First-principles data

[r²SCAN+rVV10 with HSE06 band edges] PdF4 (100) [Fdd2] on a MoS2 (0001) [P63/mmc] substrate: barrier height for holes going from PdF4 to MoS2 = -1.88 eV, barrier height for electrons going from MoS2 to PdF4 = -0.372 eV
[r²SCAN+rVV10] ZrB2 (10-11) [P6/mmm]/ScNbO4 (010) [P2/c] junction (remark: this method failed a lab check: work of separation): ideal work of separation = 1.39 J m⁻²
[r²SCAN+rVV10] B2 TeTh: density ρ = 10.50 g/cm³, E_compound − E_competing phases = -93 meV per atom, cohesive energy per atom = 5.71 eV atom⁻¹, density of states at the Fermi energy = 0.42 per eV per atom [experimental value: density 10.63 g/cm³ (CsCl type, X-ray density)]
[r2SCAN meta-GGA] CuLaOSe (space group P4/nmm), partner: Ag(001), face: (0 0 1): work of adhesion Wad on Ag(001) (r2SCAN) = 1.20 J m⁻², r2SCAN wetting ratio with Ag(001) = 0.60, r²SCAN-calculated excess energy per unit area of the interface with Ag(001) = 0.53 J m⁻²
[r²SCAN+rVV10] F-43m BP(110) on P42/nmc HfO2(100): ideal work of separation = 1.24 J m⁻², shortest distance across the interface = 1.42 Å, interfacial dipole = 2.51 eV
[r²SCAN+rVV10 with HSE06 band edges] LuIr2 (110) [Fd-3m]/MgSiN2 (010) [Pna21] (remark: this method failed a lab check: a barrier's change between two metals on one substrate): Ec − EF at the interface = 2.84 eV, EF − Ev at the interface = 2.74 eV
[r2SCAN meta-GGA] HfO3Sr (space group Pnma): heat of formation = -3.65 eV atom⁻¹ [experimental value: formation enthalpy -426.26 kcal/mol (298 K)]
[r²SCAN+rVV10 with HSE06 band edges] Pnma BaI2(100) on Fm-3m KF(100): barrier height for holes going from BaI2 to KF = 1.06 eV, barrier height for electrons going from KF to BaI2 = -3.44 eV